Computed values

r²SCAN run on O vacancy with added 2 F near the interface of SiO2 on the polar faces of 4H-SiC, 0.7 Å into the a-SiO2 from interface 2, (000-1) C face of 4H-SiC in contact with SiO2 (remark: one site in one model; not checked against measurements) finished: binding energy (positive if bound) relative to 2 separate atoms of interstitial F 7.3 Å into the 4H-SiC (Fermi level at the VBM of 4H-SiC) = 8.80 eV, binding energy (positive if bound) relative to 2 separate atoms of interstitial F 7.3 Å into the 4H-SiC (Fermi level at mid-gap of 4H-SiC) = 8.95 eV